Computed values

r2SCAN+rVV10 gives a loss peak (mostly the antisymmetric C-H stretch of CH3 bonded to N) in the infrared difference spectrum (after less before, reacting groups only, field normal to the surface, 20 cm-1 line width) of the step O-Hf(C5H5)(NMe2)2* → O-HfH(C5H5)(NMe2)* + MeN=CH2 (earlier: HfCp(NMe2)3 binds at O-H and loses NMe2 as HNMe2) on hydroxylated α-cristobalite SiO<sub>2</sub>(101) (single silanols, 4.9 OH/nm²) (cell area 1.6 nm²) (remark: such values missed their lab check in r2SCAN+rVV10; the product may have lower forms) a band position (harmonic approximation) of 2992 cm⁻¹.

transition-state theory on optB88-vdW//r2SCAN+rVV10 predicts that the reaction Ge2H6 → Ge2H5* + H* (with the H going to the surface's N or O, opening one of the surface's Si-N bonds) on a-Si<sub>2</sub>N<sub>2</sub>O with mixed termination (1.7 NH<sub>2</sub> + 3.4 OH + 3.4 NH per nm²) (1.18 nm² surface unit cell, gas-phase pressure of 10 Pa) (remark: r2SCAN+rVV10 missed its lab check on sticking probabilities; an unconfirmed saddle; its edge-sharing tetrahedra may be unusually reactive; one patch of a glass that a learned potential made; the product can fall back, so it assumes a further step that takes 1 s; the saddle may be that of another motion; the slab has a lower form; with estimated vibrations) has a log10 of the site-normalized net reaction rate in s⁻¹ at 150 °C, with competing channels neglected of -13.2, a log10 of the site-normalized net reaction rate in s⁻¹ at 250 °C, with competing channels neglected of -12.9, a log10 of the site-normalized net reaction rate in s⁻¹ at 350 °C, with competing channels neglected of -12.9 and a log10 of the site-normalized net reaction rate in s⁻¹ at 450 °C, with competing channels neglected of -12.9.

CCSD(T)//ωB97X-D3(BJ) gives the gas-phase proton-transfer reaction TaBr<sub>5</sub> + HCl → TaBr<sub>4</sub>Cl + HBr (remark: the same calculation in ωB97M-V missed its lab check on transition metals' reaction enthalpies) a ΔH of reaction at 298 K of -0.3 kJ/mol.

PBEsol (partly with r2SCAN force constants) + T-matrix and Boltzmann transport gives Cu<sub>Si</sub> in 4H-SiC (P6<sub>3</sub>mc, #186) (4H phase, Si h-site, charge q = 0, 3 unpaired spins, defect density 1e20 cm⁻³) (remark: the same calculation in r2SCAN missed its lab check; leaves out scattering by the defect's spin or reorientation; from a small supercell, whose images affect the defect strongly) a κ<sub>lat</sub> perpendicular to c at room temperature of 193 W m⁻¹ K⁻¹ and a lattice contribution to the thermal conductivity in the c direction at room temperature of 172 W m⁻¹ K⁻¹.

r2SCAN with semicore states gives an O atom (bonded to 1 In and 3 Zn at 2.01 to 2.23 Å) in amorphous In-Ga-Zn-O (In:Ga:Zn = 1:3:6) (non-defective cell, melt-quench realization 2) (remark: such values missed their lab check; a learned potential made the glass) a NQCC C_Q for ¹⁷O of -2.61 MHz.

LAK on r2SCAN geometries predicts that an O atom (neighbours Ga at 1.76 Å (which has 4 O), In at 1.99 Å (4 O); 3.55 Å from the defect) at an O vacancy holding one H (charge -1; as H on metal; the missing O was bonded to 2 In and 1 Zn; nearest metals In at 1.9 Å, Zn at 2.2 Å, In at 2.2 Å, Ga at 3.3 Å and Ga at 3.6 Å) in amorphous InGaZnO<sub>4</sub> (a-InGaZnO<sub>4</sub>) (remark: such values missed their lab check; a learned potential made the glass; it may ionize in a larger cell; metals trap two of the electrons, and in HSE06 such forms are almost never as stable as charge +1; includes a lasting rearrangement of the glass) has a NQCC C_Q for ¹⁷O of 5.07 MHz and an electric-field-gradient (EFG) asymmetry η of 0.64.

HSE06 on r2SCAN geometries gives an O atom (neighbours Ga at 1.86 Å (which has 4 O), In at 2.10 Å (5 O), In at 2.20 Å (6 O); 2.3 Å from the defect) at interstitial H (charge 0; as H on metal; nearest metals In at 2.2 Å, In at 2.6 Å, Ga at 2.6 Å, In at 2.7 Å and In at 3.0 Å) in amorphous In-Ga-Zn-O (In:Ga:Zn = 4:1:1) (remark: a learned potential made the glass; the structure isn't a minimum in HSE06; this form is never the stable one in HSE06) a ¹⁷O isotropic hyperfine coupling constant of -20.3 MHz, a smallest-magnitude principal component of the oxygen-17 hyperfine interaction of -8.8 MHz, a principal value of A(¹⁷O) with the second-largest magnitude of -9.3 MHz and a largest-magnitude ¹⁷O A-tensor principal component of -42.8 MHz.

ωB97M-V/SMD//B3LYP-D4 with 12 explicit outer waters gives the aqueous half-reaction [Co(NH3)2(H2O)4]³⁺ + e⁻ ⇌ [Co(NH3)2(H2O)4]²⁺ (remark: the method's mean absolute error on like measurements is 0.19 V) a standard electrode potential vs SHE of 1.34 V.

ωB97M-V//PBE0-D3(BJ) gives gaseous IrCp(CO)(PMe3) a ground-state multiplicity of 1.

r²SCAN predicts that a freestanding nanowire (growth direction [100], diameter 0.56 nm) of tetragonal MoSi<sub>2</sub> (I4/mmm, #139) (6 atoms per unit cell, composition Mo<sub>2</sub>Si<sub>4</sub>, T = 300 K, transport along the wire axis) (remark: not checked against measurements; partly reconstructed from the ideal cut) has a G<sub>ball</sub> (ΔE<sub>F</sub> = -0.2 eV) of 2.56 G₀, a G<sub>ball</sub> (ΔE<sub>F</sub> = -0.1 eV) of 1.83 G₀, a G<sub>ball</sub> (ΔE<sub>F</sub> = +0.1 eV) of 1.61 G₀ and a G<sub>ball</sub> (ΔE<sub>F</sub> = +0.2 eV) of 4.11 G₀.

rev-vdW-DF2//r2SCAN+rVV10 gives HfBr<sub>4</sub> on the 2×1 reconstructed Si(100) surface terminated by one Cl per dimer atom (coverage 0.85 per nm², reacted: split into HfClBr3 (with Cl from the surface, unbound) and Br (on Si), 1 Br-Hf bond opened) (remark: not checked against measurements; other products may be lower) an energy change on reactive adsorption of the gas-phase molecule (negative if exothermic) of -0.38 eV.

r2SCAN on r2SCAN+rVV10 geometries predicts that a surface Si atom (bonded to 5 Ni and Si, and to N of the adsorbate; 1.6 Å below the adsorbate-free surface's top heavy atom) beside reacted NF3 (split into N (on Ni and Si) and 3 × F (on Si)) on clean NiSi(010) surface (indexed in Pnma with b as the shortest axis) (adsorbed at a surface density of 0.89 × 10¹⁴ per cm²) (remark: the thin slab distorts; the surface is metastable, as it has a lower form; other products may be lower) has a Bader charge on Si in the ground state of 1.20 e and an atoms-in-molecules (AIM) charge on Si with the core vacancy present and its charge counted of 0.41 e.

harmonic transition-state theory on RPBE//rev-vdW-DF2 predicts that the CH<sub>3</sub>C(O)NCH<sub>2</sub> + O → CH<sub>3</sub>C(O)NCH + OH reaction with all species adsorbed on Ir(111) has a common logarithm of the rate constant of the forward reaction in s⁻¹ per site, at 200 °C and unit coverages of 0.1, a common logarithm of the rate constant of the forward reaction in s⁻¹ per site, at 300 °C and unit coverages of 2.4, a common logarithm of the rate constant of the forward reaction in s⁻¹ per site, at 400 °C and unit coverages of 4.0 and a common logarithm of the rate constant of the back reaction in s⁻¹ per site, at 300 °C and unit coverages of 5.6.

r2SCAN+rVV10 + harmonic transition-state theory on rescaled r2SCAN geometries and vibrations predicts that F<sub>i</sub> diffusion in cubic AlMo<sub>3</sub> (Pm-3n, #223) (p(HF) = p(H<sub>2</sub>) = 1 bar, assuming a dilute solution and no compound formation) (remark: not checked against measurements) has a base-10 logarithm of the permeability in atoms per meter per second at 100 °C of -39.1, a base-10 logarithm of the permeability in atoms per meter per second at 400 °C of -13.8 and a base-10 logarithm of the permeability in atoms per meter per second at 800 °C of -2.1.

ωB97X-D3(BJ) predicts that gaseous SiCl(NMe2)3 (name: chlorotris(dimethylamino)silane) has a d(Si–Cl) of 2.087 Å, a distance from the silicon centre to a ligand nitrogen atom of 1.700 Å, a smallest Cl–Si–N valence angle of 106 degrees, a largest Cl–Si–N bond angle of 109 degrees, a minimum bond angle θ(N–Si–N) of 109 degrees and a θ<sub>max</sub>(N–Si–N) of 113 degrees.

r2SCAN on PBEsol geometries predicts that randomly placed Cl atoms on N sites in ZrN (Fm-3m) (2.9 per 100 lattice sites, or 6% of the N sites) has a DOS at E<sub>F</sub> of 0.33 states/(eV atom).

PBEsol + harmonic transition-state theory on rescaled r2SCAN geometries and vibrations predicts that He<sub>i</sub> diffusion in cubic Cu (Fm-3m, #225) (remark: not checked against measurements; rough, as the barrier is comparable to kT; most of the impurity would be trapped at vacancies, so a measured diffusivity would be lower) has a base-10 logarithm of the diffusivity D (m²/s) at 100 °C of -7.4, a base-10 logarithm of the diffusivity D (m²/s) at 400 °C of -7.1, a base-10 logarithm of the diffusivity D (m²/s) at 800 °C of -7.0, an activation energy for diffusion from the Arrhenius slope at 400 °C of 0.05 eV and a log₁₀[D₀/(m² s⁻¹)] at 400 °C of -6.7.

harmonic transition-state theory on optB88-vdW//rev-vdW-DF2 gives the reaction SiH3SiHSiH3* → SiH3SiH* + SiH3* on Si-terminated MnP-type RhSi(011) (axes b < a < c) (remark: the same calculation in rev-vdW-DF2 missed its lab check on barriers) a common logarithm of the rate constant of the back reaction in s⁻¹ per site, at 300 °C and unit coverages of 3.7.

r2SCAN+rVV10//rev-vdW-DF2 gives an adlayer of N(CH3)2 on Si-terminated Mo3Si(110) (1.35 nm² cell) (remark: not checked against measurements; a forced packing, past saturation) an adlayer energy of formation normalized per adsorbate, 6.7 adsorbates per nm², reference gases CH<sub>4</sub>, NH<sub>3</sub> and H<sub>2</sub> of 2.13 eV and an adlayer energy of formation normalized per adsorbate, 7.4 adsorbates per nm², reference gases CH<sub>4</sub>, NH<sub>3</sub> and H<sub>2</sub> of 2.51 eV.

HSE predicts that Al<sub>Zr</sub> in monoclinic ZrO<sub>2</sub> (P2<sub>1</sub>/c, #14) (total magnetic moment 2 μB for q = +1 and 1 μB for q = 0) (remark: the same atoms are lower as another defect; such energies were too low in their lab check) has an E<sub>em</sub> for electron capture at q = +1 (vertical, if radiative) of 3.54 eV.

RPBE//r2SCAN+rVV10 gives the reaction O-H* + AlMe2Cl → O-AlMeCl* + CH4 (first ligand exchange) on hydroxylated monoclinic HfO<sub>2</sub>(001) surface with a bridging OH density of 7.6 nm⁻² (1.06 nm² surface cell) (remark: not checked against measurements) an adsorption energy prior to reaction, negative for binding of -0.72 eV, an energy of the separated products relative to the separated reactants of -2.69 eV, an E(adsorbed products) − E(separated reactants), before desorption of -2.49 eV and a desorption energy of the volatile product of -0.21 eV.

RPBE//r2SCAN+rVV10 gives the reaction Al* + 3 F* + 2 NH3(g) → Al vacancy + AlF3(NH3)2(g) at a top Al atom (originally bonded to 3 O and 3 F) on surface-fluorinated α-Al<sub>2</sub>O<sub>3</sub>(0001), 15.3 F nm⁻² (1.37 nm² surface cell) (remark: not checked against measurements) an overall reaction energy per removed atom of 0.34 eV.

CCSD(T)//ωB97X-D3(BJ) predicts that the dissociative attachment process e + ZrO<sub>2</sub> → O + ZrO⁻ in the gas phase (remark: not checked against measurements) has a thermochemical reaction threshold ΔE(0 K) of 5.23 eV.

RPBE on rescaled rev-vdW-DF2 geometries gives the RhAl(110) slab with one Sb atom substituted at the Rh site 2.3 Å below its Al/Rh-terminated surface (remark: the same calculation in rev-vdW-DF2 missed its lab check on pure metals; metastable, as a structure with a displaced host atom lies over 1 eV lower) a substitution energy of Sb for Rh (Sb referenced to gas-phase SbH<sub>3</sub> minus 3/2 H<sub>2</sub>, Rh to solid Rh) of 2.83 eV and a ΔE<sub>seg</sub> (this site minus the equivalent site at 4.3 Å depth) of -1.06 eV.

r2SCAN with HSE06 band edges gives Ru<sub>Ga</sub> in monoclinic Al<sub>7</sub>GaN<sub>8</sub> (Cm, #8) (alloy with ordered site occupancies) a q<sub>min</sub> (lowest stable charge state) of -2 e.

r2SCAN with spin–orbit coupling gives rutile PtO<sub>2</sub> (cell and coordinates from the r²SCAN meta-GGA) (remark: it has a gap, or nearly one, in some functional, so may be no metal; the lattice has imaginary phonons at 295 K in one or more functionals) a ρλ along the a axis at constant λ of 51.1 ×10⁻¹⁶ Ω m², a ρ₀λ product along c (constant mean free path approximation) of 54.4 ×10⁻¹⁶ Ω m² and a product of bulk resistivity and electron mean free path ρ<sub>0λ</sub> (constant λ, conductivity averaged over directions) of 52.1 ×10⁻¹⁶ Ω m².

DFT-LDA gives TiO<sub>2</sub> (structure type: anatase) (film orientation: (112), biaxial strain: 0%, space group: I41/amd, axes: ideal anatase cell with a ≤ b) (remark: the same calculation in r2SCAN+rVV10 missed its lab check; r2SCAN+rVV10 missed a lab check of how strain shifts anatase's soft mode) a soft-mode frequency along the a axis of 240 cm⁻¹, a soft phonon frequency for polarization along b of 240 cm⁻¹, an ω<sub>soft</sub> (E ∥ c) of 347 cm⁻¹, a proportion of the ionic dielectric response along a arising from the soft phonon of 0.38, a soft-mode fraction of the ionic dielectric constant along b of 0.38 and a c-axis soft-mode contribution normalized to the c-axis ionic dielectric constant of 1.

rev-vdW-DF2 predicts that the surface step Mo(OH)* + H* → Mo* + H<sub>2</sub>O* on the Mo(111) surface (remark: this method puts whole depositions too far uphill) has a Δ<sub>r</sub>E for separately adsorbed species of 1.39 eV.

r2SCAN+rVV10 predicts that polar orthorhombic (space group No. 29, Pca2_1) HfO<sub>2</sub> containing W on 6.25% of cation sites and compensating cation-site vacancies on 3.12% of cation sites (0 GPa, Hf<sub>29</sub>W<sub>2</sub>O<sub>64</sub> quasirandom supercell, single configuration) has a density (ρ) of 10.359 g/cc and an effective IR-active phonon frequency of 303 cm⁻¹.

ωB97M-V/SMD//B3LYP-D4 predicts that Si(SiH<sub>3</sub>)<sub>3</sub>-Br + H2O (aqueous Si-Br cleavage assisted by HF, cluster model of halogen-etched Si) (3 additional explicit water molecules, 1 M etchant, associative mechanism) (remark: this method missed its lab check; in ωB97M-V/SMD it lies below a neighboring minimum, so is no barrier from that side) has a ΔG<sub>TS2</sub> (Si-Br breaking + 2 H transfers, T = 25 °C, relative to the free reactants) of 22.4 kJ/mol.

PBEsol + transition-state theory with r2SCAN vibrations gives orthorhombic AlZr (Cmcm, #63) (0.2 at.% Al-rich) (remark: the same calculation in r2SCAN missed its lab check on diffusion in compounds; a lower path may exist) a -d ln D/d(1/k<sub>BT</sub>) at 300 °C, D being the net-transport (not tracer) diffusivity of Al along b of 3.46 eV, a log₁₀(D<sub>b</sub> / cm² s⁻¹) for net Al transport at 100 °C (non-tracer) of -47.5, a log₁₀(D<sub>b</sub> / cm² s⁻¹) for net Al transport at 300 °C (non-tracer) of -31.2 and a log₁₀(D<sub>b</sub> / cm² s⁻¹) for net Al transport at 400 °C (non-tracer) of -26.7.

GGA-PBEsol gives a freestanding nanowire (growth direction [110], diameter 0.46 nm) of cubic Pt (Fm-3m, #225) (3 atoms per period) (remark: functionals differ widely on its moments; its moments gain little, and may vanish with more k-points) a highest atom-resolved magnetic moment of 0.29 Bohr magnetons, a minimum atomic magnetic moment m<sub>min</sub> (negative when opposite to the largest moment) of 0.16 Bohr magnetons and a sum of local magnetic moments per 3-atom cell of 0.74 Bohr magnetons.